{"formula": "ZnCdAsI(11-20) surface", "sg": "R3m, #160", "case": "8.9 Å thick", "xc": "DFT (PBE)", "calculated minimum direct band gap [eV]": 1.413}
{"formula": "MgSiO3", "sg": "C2/m, #12", "experimental value": "MgSiO3 (enstatite, Pbca): band gap 8.8 eV (300 K, normal-incidence specular reflectance)", "xc": "r2SCAN+D3(BJ)", "calculated minimum direct band gap [eV]": 5.484}